{"compound": "Ca3 N6 Y1 Zr2", "space_group": "C2/m", "system": "(010) facet, film thickness 10.0 Å", "method": "r2SCAN+D3(BJ)", "γ_surf [J/m2]": 2.34}
{"compound": "Ag2Al3", "space_group": "R-3m", "system": "(0001) surface, 10.8 Å film", "method": "PBEsol", "γ_surf [J/m2]": 1.19}
{"compound": "LaPd4In2", "space_group": "I4/mmm", "system": "(101) surface, 13.1 Å film", "method": "r²SCAN", "γ_surf [J/m2]": 1.10}
{"compound": "La7 Sr1", "space_group": "Immm", "system": "(100) facet, film thickness 5.5 Å", "method": "HSE06", "remark": "doubtful: it includes the strain energy of another functional's geometry", "γ_surf [J/m2]": 0.74}
{"compound": "Cu2InSe2S", "space_group": "Cc", "system": "(010) surface, 11.7 Å film", "method": "r²SCAN", "γ_surf [J/m2]": 0.53}
{"compound": "Cr5 V1", "space_group": "Cmmm", "system": "(010) facet, film thickness 12.0 Å", "method": "MACE-MPA-0 (machine-learned potential)", "γ_surf [J/m2]": 3.19}
{"compound": "C4 Nb1 Ta2 W1", "space_group": "P4mm", "system": "(110) facet, film thickness 11.1 Å", "method": "r2SCAN+SOC", "remark": "doubtful: it includes the strain energy of another functional's geometry", "γ_surf [J/m2]": 1.47}
{"compound": "Pd3Te2", "space_group": "Cmcm", "system": "(110) surface, 14.8 Å film", "method": "PET-OMAD-S (machine-learned potential)", "γ_surf [J/m2]": 0.76}
{"compound": "Cu1 Ir1 O4", "space_group": "I41md", "system": "(110) facet, film thickness 8.8 Å", "method": "LDA", "remark": "doubtful: it includes the strain energy of another functional's geometry", "γ_surf [J/m2]": 1.91}
{"compound": "Ba1 Ni1 O2", "space_group": "Cmcm", "system": "(100) facet, film thickness 8.4 Å", "method": "PET-MAD-S 1.6 (machine-learned potential)", "γ_surf [J/m2]": 1.40}
{"compound": "GaAl4As2Sb3", "space_group": "Cm", "system": "(010) surface, 6.3 Å film", "method": "r²SCAN", "γ_surf [J/m2]": 0.72}
{"compound": "MnFe2Ni3", "space_group": "P4/nmm", "system": "(100) surface, 7.0 Å film", "method": "LDA", "remark": "doubtful: it includes the strain energy of another functional's geometry", "γ_surf [J/m2]": 3.26}
{"compound": "C2 Hf4 Se1 Sn1", "space_group": "P-6m2", "system": "(11-20) facet, film thickness 5.0 Å", "method": "PET-OMat-S (machine-learned potential)", "γ_surf [J/m2]": 1.96}
{"compound": "BeZnTe2", "space_group": "Cm", "system": "(010) surface, 6.2 Å film", "method": "r2SCAN+SOC", "remark": "doubtful: it includes the strain energy of another functional's geometry", "γ_surf [J/m2]": 0.38}
{"compound": "In3SbTe2 (indium antimony telluride)", "space_group": "Immm", "system": "(100) facet, film thickness 4.3 Å", "method": "LDA", "remark": "doubtful: it includes the strain energy of another functional's geometry", "γ_surf [J/m2]": 0.45}
{"compound": "Al4 Ni1 Pt1 Ru2", "space_group": "R-3m", "system": "(11-20) facet, film thickness 10.5 Å", "method": "rev-vdW-DF2", "remark": "doubtful: it includes the strain energy of another functional's geometry", "γ_surf [J/m2]": 1.99}
{"compound": "TiTa2Ge3Si3", "space_group": "C2", "system": "(001) surface, 13.3 Å film", "method": "r²SCAN", "γ_surf [J/m2]": 2.27}
{"compound": "Cu3Au-type TiIr3", "system": "(311) facet, film thickness 5.8 Å", "method": "HSE06", "remark": "doubtful: it includes the strain energy of another functional's geometry", "γ_surf [J/m2]": 3.42}
{"compound": "Ag1 Cu4 Ni1", "space_group": "P-3m1", "system": "(11-20) facet, film thickness 7.8 Å", "method": "vdW-DF-C09", "remark": "doubtful: it includes the strain energy of another functional's geometry", "γ_surf [J/m2]": 2.06}
{"compound": "Hg2ZnSeTe2", "space_group": "Cm", "system": "(010) surface, 8.8 Å film", "method": "r²SCAN", "γ_surf [J/m2]": 0.19}
{"compound": "Mg1 S4 Te1 Zn4", "space_group": "R3m", "system": "(11-20) facet, film thickness 5.9 Å", "method": "PBEsol", "γ_surf [J/m2]": 0.43}
{"compound": "V2Se3", "space_group": "Cm", "system": "(010) surface, 20.6 Å film", "method": "PBEsol", "γ_surf [J/m2]": 0.39}
{"compound": "PbSn2S2Se", "space_group": "Cmc21", "system": "(100) surface, 11.3 Å film", "method": "HSE06", "remark": "doubtful: it includes the strain energy of another functional's geometry", "γ_surf [J/m2]": 0.05}
{"compound": "Ba1 Fe1 Si3", "space_group": "I4mm", "system": "(100) facet, film thickness 10.6 Å", "method": "r²SCAN", "remark": "doubtful: it includes the strain energy of another functional's geometry", "γ_surf [J/m2]": 0.46}